Simulation summary

[Cu(C$_2$H$_3$O$_2$)$_3$(H$_2$O)$_2$]⁻ in aqueous solution (square pyramidal, doublet, ligand bound by 3 carboxyl O; ligand, in any protonation state: acetate) was studied in B3LYP-D4/C-PCM with 12 explicit outer waters, where its average bond distance between Cu and the carboxyl O of the ligand equals 1.988 Å, its Cu–water bond distance (avg.) equals 2.165 Å, its number of solute–outer water hydrogen bonds with the solute as donor equals 2 and its number of solute–outer water hydrogen bonds with the solute as acceptor equals 10.